one N atom replacing one O atom in a-InGaZnO4 cooled at a rate of 3 K ps⁻¹, O site originally coordinated by Ga (1.82 Å), Zn (1.91 Å) and In (2.07 Å) / HSE06 (relaxed in HSE06) (remark: a learned potential made the glass; not checked against measurements, and a related check on crystals missed; one site in one model) / transition level below conduction band (+1/0): 0.96 eV / transition level below conduction band (0/-1): 0.33 eV / transition level above valence band (+1/-1): 1.99 eV / transition level above valence band (+1/0): 1.68 eV / transition level above valence band (0/-1): 2.31 eV
4-atom ruthenium nucleus on the clean ZrN(100) surface, most stable structure located, not reacted with the substrate / RPBE (remark: the same calculation in r2SCAN+rVV10 missed its lab check; the program warned about an electronic state) / energy to detach one atom as an isolated adatom: 0.49 eV
amorphous multicomponent oxide with In, Ga and Zn cations in a mole ratio of 1:1:4, O atom (bonded to 4 Zn at 1.89 to 2.08 Å), sample 2, generated by quenching, no defect introduced / r2SCAN with semicore states (remark: such values missed their lab check; a learned potential made the glass) / quadrupole coupling C_Q of ¹⁷O: -1.00 MHz
the reaction Co(tmeda)Cl2* → Co(tmeda)Cl* + Cl* on Co/Si-terminated CoSi(100), tmeda: tetramethylethylenediamine / optB88-vdW//rev-vdW-DF2 (remark: this method puts whole depositions too far uphill) / reaction energy (each species adsorbed separately): 0.26 eV
amorphous SiO2 surface with an OH density of 4.1 nm⁻², etch step (*O)2SiF(OH) + HCl(g) → (*O)SiClF(OH) + *OH (HCl breaking the Si-O back bond), initial bond lengths at one Si site: Si–F 1.59 Å, Si–O 1.59, 1.61, 1.63 Å, cell area 1.45 nm² / transition-state theory on rev-vdW-DF2//r2SCAN+rVV10 (remark: r2SCAN+rVV10 missed its lab check on barriers; one patch of a glass that a learned potential made; one site of one small amorphous model; the reference surface relaxed to a lower form; the surface is metastable, as it has a lower form) / log10 of the rate of crossing the barrier in s⁻¹ (from the gas at 1 Torr, per free site, 25 °C): -14.9 / log10 of the rate of crossing the barrier in s⁻¹ (from the gas at 1 Torr, per free site, 250 °C): -7.6 / log10 of the rate of crossing the barrier in s⁻¹ (from the gas at 1 Torr, per free site, 600 °C): -3.7 / log10 of the rate constant of crossing the barrier in s⁻¹ (from the adsorbed state, 25 °C): -12.2 / log10 of the rate constant of crossing the barrier in s⁻¹ (from the adsorbed state, 250 °C): -1.7 / log10 of the rate constant of crossing the barrier in s⁻¹ (from the adsorbed state, 600 °C): 3.8
SiHFClBr → SiFClBr + H (gas phase) / r2SCAN-D4//ωB97X-D3(BJ) (remark: not checked against measurements) / bond dissociation energy at 0 K: 3.73 eV
amorphous Ta2O5 surface with an OH density of 4.7 nm⁻², reaction [C4H9O3P]H* + Hf(NMe2)4 → [C4H9O3P]Hf(NMe2)3* + HNMe2 (Hf(NMe2)4 = tetrakis(dimethylamido)hafnium) at a full inhibitor layer of butylphosphonic acid (bound by BuPO3H2 + OH* → PC4H10O3* + H2O; 4.7 per nm²), 1.27 nm² periodic slab model / optB88-vdW//r2SCAN+rVV10 (remark: not checked against measurements; one patch of a glass that a learned potential made; the separated products may be too high; the slab has a lower form) / reaction energy (from the separated reactants to the separated products): -0.11 eV
O-site vacancy in 1:1 In:Zn amorphous oxide (cation atomic ratio), 162-atom supercell, sample 1 / DD-PBE0 + transition-state theory with r2SCAN prefactors (remark: a learned potential made the glass; not checked against measurements; corrected for the glass's own relaxation) / activation energy of the defect's diffusivity (charge +2, 100 to 400 °C): 1.09 eV / log10 of the diffusivity's Arrhenius prefactor in cm²/s (charge +2, 100 to 400 °C): -1.6
an isolated pair of neutral Fe and Os atoms, lowest electronic state found, head-on collision, by centre-of-mass energy / scalar-relativistic PBE0 (remark: not checked against measurements; lacks spin-orbit coupling, which matters here) / distance of closest approach (at 1 eV): 1.739 Å / distance of closest approach (at 3 eV): 1.633 Å / distance of closest approach (at 10 eV): 1.452 Å / distance of closest approach (at 30 eV): 1.269 Å / distance of closest approach (at 100 eV): 1.052 Å
gaseous TaOCl3, name: trichlorooxotantalum / ωB97M-V without VV10//ωB97X-D3(BJ) (remark: not checked against measurements) / mean static electronic polarizability: 12.2 Å³
CdCu2 Laves phase (space group P63/mmc), single-crystalline, specularity parameter p = 0, average over crystal orientations / r2SCAN + spin-orbit coupling + a Boltzmann size-effect model (remark: not checked against measurements; its bulk resistivity comes from a calculation that missed its lab check) / thin-film resistivity at 295 K (5 nm thick): 16.2 μΩ cm / thin-film resistivity at 295 K (10 nm thick): 11.9 μΩ cm / thin-film resistivity at 295 K (20 nm thick): 9.44 μΩ cm / thin-film resistivity at 295 K (50 nm thick): 7.94 μΩ cm
CH2NH2* → CH2* + NH2* reaction on aluminum-terminated γ-TiAl(110) / harmonic transition-state theory on optB88-vdW//rev-vdW-DF2 (remark: the same calculation in rev-vdW-DF2 missed its lab check on barriers) / log10 of the forward rate constant in s⁻¹ (200 °C): 5.5 / log10 of the forward rate constant in s⁻¹ (300 °C): 6.9 / log10 of the forward rate constant in s⁻¹ (400 °C): 7.9 / log10 of the backward rate constant in s⁻¹ (300 °C, per site at unit coverages): -3.9
Al adatom on a free-standing 1H-WS2 monolayer with a nearest-neighbour S divacancy in the top layer / RPBE on r2SCAN+rVV10 geometries (remark: not checked against measurements; assumes that the spin changes freely) / barrier to pass through the sheet from where it lands (from above): 3.36 eV / barrier to pass through the sheet from where it lands (from below): 3.14 eV
4-layer stack of GaSe in AbbA BccB AbbA BccB stacking, sites labeled bottom to top, uppercase for anions and lowercase for cations / optB86b-vdW (remark: not checked against measurements) / valence band maximum relative to the vacuum above: -5.405 eV / conduction band minimum relative to the vacuum above: -4.296 eV
NbPS (space group Immm), r2SCAN-optimized geometry with lattice parameters a < b < c / r2SCAN + spin-orbit coupling / product ρλ of resistivity and mean free path (constant mean free path, along a): 18.3 ×10⁻¹⁶ Ω m² / product ρλ of resistivity and mean free path (constant mean free path, along b): 18.6 ×10⁻¹⁶ Ω m² / product ρλ of resistivity and mean free path (constant mean free path, along c): 45.6 ×10⁻¹⁶ Ω m² / product ρλ of resistivity and mean free path (constant mean free path, from the conductivity's mean over directions): 23.0 ×10⁻¹⁶ Ω m²
gaseous Sn(OtBu)3⁻, singlet, anion of: tris(tert-butoxo)tin / ωB97X-D3(BJ) / shortest Sn-O distance (center to ligand): 2.045 Å / longest Sn-O distance (center to ligand): 2.087 Å / smallest O-Sn-O angle: 91 degrees / largest O-Sn-O angle: 98 degrees
Si dangling bond (backed by two N and one O) with added F near the interface of Si2N2O on Si(001), at a depth of 3.4 Å in amorphous Si2N2O from interface 2 / DFT-HSE06 (remark: one site in one model; the site was built around H, so may be tight; a lower structure may be missing; not checked against measurements) / binding energy (positive if bound) relative to interstitial F 3.3 Å into the amorphous Si2N2O (Fermi level at the VBM of Si): 1.89 eV / binding energy (positive if bound) relative to interstitial F 3.3 Å into the amorphous Si2N2O (Fermi level at mid-gap of Si): 1.89 eV / binding energy (positive if bound) relative to interstitial F 3.3 Å into the amorphous Si2N2O (Fermi level at the CBM of Si): 1.89 eV
amorphous In-Ga mixed oxide with a molar In-to-Ga ratio of 3:1, Ga atom (neighbours O at 1.84, 1.84, 1.90 and 1.93 Å; nearest metal In at 3.03 Å), sample 3, generated by quenching, no defect introduced / r2SCAN ΔSCF (remark: not checked against measurements; a learned potential made the glass) / core-level Ga 2p binding-energy shift (relative to its element's mean in the defect-free film): 0.30 eV
Ir(CH2CHCH2)2(CH2CHCH)* → Ir(CH2CHCH2)2* + CH2CHCH* on Ir(211) / harmonic transition-state theory on optB88-vdW//rev-vdW-DF2 (remark: the same calculation in rev-vdW-DF2 missed its lab check on barriers) / log10 of the forward rate constant in s⁻¹ (200 °C): 11.2 / log10 of the forward rate constant in s⁻¹ (300 °C): 11.6 / log10 of the forward rate constant in s⁻¹ (400 °C): 11.8 / log10 of the backward rate constant in s⁻¹ (300 °C, per site at unit coverages): 4.6
a-Al2O3, reaction Al-O + HBr → Al-Br + H-O of one molecule with one Al-O bond, one scissile bond of 1.88 Å selected for a low-lying transition state, with 5 O around the target Al and 3 Al around the leaving O, whose other bonds are at 94° and 131° to it / r2SCAN on r2SCAN+rVV10 geometries (remark: the same calculation in r2SCAN+rVV10 missed its lab check on reaction energies; a learned potential made the glass; other bonds change too; the search is unsure in glasses with a metal; the molecule falls apart with no barrier; the attacked bond doesn't fully break) / reaction energy (from the free gas and the empty glass, negative if favourable): 0.34 eV
short-circuited RhAl(110)/Hf0.5Zr0.5O2(001)/RhAl(110) capacitor with a ferroelectric Pca2_1 film, single-domain ordered-alloy film of 8 cation layers, abrupt interfaces, CsCl-type RhAl coherently strained to the film, cubic fluorite as the polarization reference / PBEsol on r2SCAN+rVV10 geometries (remark: the same calculation in r2SCAN+rVV10 missed its lab check; includes any change in the interface's bonding) / change in the electron barrier on polarization switching (pointing away from the electrode minus toward it): -0.37 eV
gas-phase reaction TiCp(NMe2)3 + H2 → TiH(NMe2)3 + CpH / PBE0-D3(BJ) / magnitude of the transition state's imaginary frequency: 1012 cm-1 / H-H distance in the transition state (breaking bond): 1.048 Å / Ti-C distance in the transition state (breaking bond): 3.624 Å / C-H distance in the transition state (forming bond): 1.371 Å / Ti-H distance in the transition state (forming bond): 1.841 Å
pristine Ru(0001), reaction Hf(NMe2)4 → C8H23HfN4* + H* (by C-H scission; Hf(NMe2)4 = tetrakis(dimethylamido)hafnium) at a full inhibitor layer of butylphosphonic acid (bound by BuPO3H2 → PC4H10O3* + ½ H2; 5.7 per nm²), A = 1.57 nm², P = 10 Pa / transition-state theory on optB88-vdW//r2SCAN+rVV10 (remark: not checked against measurements; a surface atom is drawn up, over an unknown barrier; from a constrained structure, not a true saddle; its electronic state is in doubt; the final products' energy is unknown; the reference layer relaxed to a lower form; with estimated vibrations) / log10 of the net rate per site in s⁻¹, ignoring competing reactions (150 °C): -96.2 / log10 of the net rate per site in s⁻¹, ignoring competing reactions (250 °C): -79.1 / log10 of the net rate per site in s⁻¹, ignoring competing reactions (350 °C): -67.5
GaN, Sb atom occupying a N lattice site (Sb_N), charge +2, spin 1, about C1 symmetry, nucleus: N with 4 Ga at 1.91 to 1.98 Å, 3.17 Å from the atom with the most spin / r2SCAN on HSE06 geometries (remark: the ground state is unsure; in a test radical the isotropic part was over 25% off the all-electron value) / isotropic ¹⁴N hyperfine coupling a: 6.90 MHz / axial ¹⁴N hyperfine coupling b (A∥ = a + 2b): 2.57 MHz
chlorine incorporated in place of oxygen in the amorphous Ga2O3 network, oxygen position formerly bound to four gallium atoms at 1.86, 1.94, 2.05 and 2.08 Å, Fermi level at the bottom of the conduction band, relative to half a molecule each of Cl2 and O2 / DFT-r2SCAN (remark: a learned potential made the glass; not checked against measurements; one site in one model; includes a lasting rearrangement of the glass; a lower form of another sort isn't counted) / formation energy (charge +1): 2.83 eV
monoclinic HfO2 (space group P21/c), interstitial Au, net spin 1 μB at charge 0 and 0 μB at charge -1 / DFT-r2SCAN (remark: one charge is never the lowest (negative U); one vibration describes it poorly; such values missed their lab check) / Huang Rhys factor (charge 0, from the geometry of charge -1): 63 / effective phonon energy (charge 0, along the 0/-1 configuration coordinate): 20 meV / Huang Rhys factor (charge -1, from the geometry of charge 0): 48 / effective phonon energy (charge -1, along the 0/-1 configuration coordinate): 19 meV / emission width at 0 K (electron capture at charge 0): 0.38 eV
SiBr4 + CH3OH → SiBr3OCH3 + HBr (gas-phase protonolysis) / ωB97X-D3(BJ) / Si-Br distance (reacting bond in the first reactant): 2.18 Å / Si-Br Mayer bond order (reacting bond in the first reactant): 1.26 / Hirshfeld charge on the Si in the first reactant: 0.25 e / H-O distance (reacting bond in the second reactant): 0.96 Å / H-O Mayer bond order (reacting bond in the second reactant): 0.98
otherwise H-terminated Si(001)-(2×1), reaction BH2* + H* → BH* + H2(g) (elimination from an adsorbed fragment; the group's H leaves with the other site's H) at the two atoms of one dimer (Ge-BH2 and Ge-H), 2.36 nm² simulation cell / transition-state theory on HSE06-D3(BJ)//r2SCAN+rVV10 (remark: not checked against measurements; other bonds change too; the surface rearranged as it relaxed) / log10 of the rate constant of crossing the barrier in s⁻¹ (from the start of the path, 400 °C): 2.7 / log10 of the rate constant of crossing the barrier in s⁻¹ (from the start of the path, 600 °C): 5.5 / log10 of the rate constant of crossing the barrier in s⁻¹ (from the start of the path, 800 °C): 7.3 / log10 of the rate constant of crossing the barrier in s⁻¹ (from the start of the path, 1000 °C): 8.5
layered hexagonal phase of GaN with an yttrium cation fraction of 16.7%, constrained to stay flat, ε_xx = ε_yy = 0% referred to the wurtzite phase's (0001) plane, one SQS realization, Ga40Y8N48 / r2SCAN+rVV10 / effective coordination number of Ga: 3.1 / mean bond length of Ga: 1.867 Å / effective coordination number of Y: 4.2 / mean bond length of Y: 2.190 Å / effective coordination number of N: 2.9 / mean bond length of N: 1.883 Å
polar orthorhombic (Pca21) Hf0.5Zr0.5O2 with uncompensated vacancies on 3.12% of the O sites, (001) film at 0% biaxial strain, one quasi-random Hf16Zr16O62 cell, single domain, axis 1 the long one and 3 along the polarization as counted from fluorite / DFT-r2SCAN (remark: not checked against measurements) / elastic constant C44: 91 GPa / elastic constant C55: 89 GPa / elastic constant C66: 129 GPa
CpH adsorbed on bare CoSi2(111), ending in a Si-Co-Si trilayer, coverage 0.91 per nm², intact / rev-vdW-DF2 (remark: not checked against measurements) / adsorption energy (negative if bound): -1.27 eV
β-Si3N4(0001) surface terminated with 6.0 Si-H and 6.0 NH groups per nm², reaction Si-H* + BuSH → Si-SBu* + H2 (BuSH = butanethiol), 1.50 nm² periodic slab model / r2SCAN+rVV10 / H-H distance at the transition state (a bond that the reaction forms): 0.93 Å / S-Si distance at the transition state (a bond that the reaction forms): 2.59 Å / Si-H distance at the transition state (a bond that the reaction breaks): 1.71 Å / S-H distance at the transition state (a bond that the reaction breaks): 1.74 Å / lower bound on the transition state's imaginary frequency: 840 cm-1 / zero-point correction to the transition-state energy (relative to the separated reactants): -0.03 eV